Calculated properties

## hydroxylated α-Al2O3(0001) with 15.3 bridging OH per nm², reaction O-H* + Mg(EtCp)2 → O-Mg(EtCp)* + EtCpH (first ligand exchange), 1.37 nm² cell
RPBE//r2SCAN+rVV10 results
remark: r2SCAN+rVV10 missed its lab check on barriers
activation barrier (largest rise from a minimum to a saddle): 1.17 eV
transition-state energy (relative to the separated reactants): 1.56 eV
reverse barrier (largest rise from a minimum to a saddle): 1.59 eV
overall barrier (largest rise from any state to a later one, desorption included): 1.56 eV

## hydroxylated anatase-phase TiO2 (001), terminal OH site density 4.7 per nm², reaction O-H* + O-TiI3* → (O)2TiI2* + HI (later ligand exchange; following O-H* + TiI4 → O-TiI3* + HI; the grafted Ti is bonded to one O and one OH of the surface), 1.28 nm² cell
rev-vdW-DF2//r2SCAN+rVV10 results
remark: r2SCAN+rVV10 missed its lab check on barriers
activation barrier: 0.34 eV
reverse barrier (from the adsorbed products): 0.29 eV
overall barrier (largest rise from any state to a later one, desorption included): 0.34 eV

## α-cristobalite SiO2(101) surface with 4.9 single silanol groups/nm², reaction O-SiHCl(OH)* + H2O → O-SiH(OH)2* + HCl (co-reactant's ligand exchange; following O-H* + SiHCl3 → O-SiHCl2* + HCl and then O-SiHCl2* + H2O → O-SiHCl(OH)* + HCl; the grafted Si is bonded to one O of the surface), 1.63 nm² cell
r2SCAN+rVV10 results
remark: this method missed its lab check on barriers; a higher saddle may lie on the way
activation barrier (from the adsorbed state): 1.02 eV
transition-state energy (relative to the separated reactants): 0.24 eV
reverse barrier (from the adsorbed products): 0.69 eV

## (100) germanium with a 2×1 dimer reconstruction and every dimer atom singly H-terminated, etch step (*Ge)2(*GeH)Ge• + CH3Cl(g) → (*Ge)2(*GeH)GeCl + CH3(g) (the dangling bond taking Cl from CH3Cl), 1.28 nm² cell
HSE06-D3(BJ)//r2SCAN+rVV10 results
remark: this method missed its lab check on barriers; semilocal DFT tends to lower or remove radicals' barriers
activation barrier (from the adsorbed state): 0.63 eV
transition-state energy (relative to the separated reactants): 0.34 eV
reverse barrier (from the adsorbed products): 0.43 eV
overall barrier (largest rise from any state to a later one, desorption included): 0.63 eV

## Si(100)-(2×1), with one NH2 and one H on each dimer, and every NH2 on the same side of the row, reaction N-H* + SiH3(NiPr2) → N-SiH3* + HNiPr2 (first ligand exchange), 1.18 nm² cell
r2SCAN+rVV10 results
remark: this method missed its lab check on barriers
activation barrier (from the adsorbed state): 0.81 eV
transition-state energy (relative to the separated reactants): 0.36 eV
reverse barrier (from the adsorbed products): 1.22 eV
overall barrier (largest rise from any state to a later one, desorption included): 0.81 eV

## otherwise H-covered diamond(001)-2×1, reaction C2H4(g) → C2H4* (addition to dangling bonds; one C atom bonds to each site) at the two atoms of one dimer (bare C and bare C), 1.01 nm² cell
ωB97M-V//r2SCAN+rVV10 results
remark: r2SCAN+rVV10 missed its lab check on barriers
activation barrier (from the adsorbed state): 1.82 eV
transition-state energy (relative to the separated reactants): 1.57 eV
reverse barrier: 4.90 eV
overall barrier (largest rise from any state to a later one): 1.82 eV

## β-Si3N4(0001) surface with 6.0 NH2/nm² and 6.0 NH/nm², reaction N-H* + N-InMe2* → (N)2InMe* + CH4 (later ligand exchange; following N-H* + InMe3 → N-InMe2* + CH4; the grafted In is bonded to one N and two NH2 of the surface), 1.50 nm² cell
HSE06-D3(BJ)//r2SCAN+rVV10 with a ωB97M-V cluster correction results
remark: r2SCAN+rVV10 missed its lab check on barriers
activation barrier: 1.53 eV
reverse barrier (from the adsorbed products): 1.84 eV

## amorphous Al2SiO5, reaction Si-O + H2 → Si-H + H-O of one molecule with one Si-O bond, at the bond with the lowest transition state found
PBE0-D3(BJ) on r2SCAN+rVV10 geometries results
remark: barely checked against measurements; a learned potential made the glass; probably about 0.2 eV too low, to judge by coupled cluster on molecules; the search is unsure in glasses with a metal; the attacked bond doesn't fully break
activation barrier (from the molecule's lowest state beside the bond): 1.37 eV